a-SiCN:H with 39 at.% H (modeled as Si36N22C28H54), reaction Si-H + H2S → Si-SH + H2 of one molecule with one Si-H bond, at one 1.49 Å bond picked as typical, with the attacked Si bonded to H at 1.49, N at 1.73, N at 1.78 and C at 1.95 Å, and the leaving H to 1 Si, in the product by r2SCAN+rVV10 (remark: the glass is a bond-switching model) => d(Si–S) between the attacked atom and the S from the molecule 2.11 angstrom